r2SCAN+rVV10 run on CuNb3F18 in R-3 finished: average volume per atom = 12.9 Å^3/atom
r2SCAN run on vanadium pentoxide in Fdd2 finished: stabilization energy due to electron self-trapping = 0.27 eV, electron polaron level below the CBM = 0.78 eV, V-site electron polaron level below the conduction band edge = 0.78 eV
r2SCAN+rVV10 run on Sb2TeSe2 in P21/c finished: ΔEf = -0.21 eV per atom
r2SCAN run on Al2O3 in Pm finished: B0 = 165 GPa [experiment: Al2O3 (phase not stated): bulk modulus = 252.1 GPa (adiabatic, ultrasonic)]
r2SCAN+rVV10 run on Gd₄IrTe₃ in I4̄3m finished: average volume per atom = 29.0 Å^3/atom
HSE06, as a correction to r2SCAN+rVV10 run on HgZn₁₅Ga₂Al₂S₁₆Cl₁₂ (001) surface in P4̄ finished: ionization energy of the lowest-energy surface (HSE06) = 9.04 eV, electron affinity (EA) from the HSE06 hybrid functional = 6.19 eV
PBEsol run on ScTiTaOs₄Al (111) surface in P4/mmm finished: surface energy = 3.04 J m-2
r2SCAN+rVV10 run on GaV₅F₂₄ in P1̄ finished: ρ_calc = 3.57 g/cm³, E_compound − E_competing phases = 49 meV/atom, E_coh = 4.65 eV per atom
r2SCAN run on ScAg₃Hg₂ in P2₁/m finished: ΔEf = -0.17 eV per atom
r2SCAN+U+rVV10 run on copper metasilicate in Pmma finished: largest site-resolved magnetic moment = 0.75 Bohr magnetons, net magnetization = 0.00 T, energy by which FM order is favored over the best competing order = -3 meV per magnetic atom
r2SCAN+rVV10 run on KBaInP₂ in C2/m finished: magnetic moment = 0.00 μB/atom
r2SCAN+rVV10 run on GaTaW₈Se₃S₁₅ in P3m1 finished: B0 = 43 GPa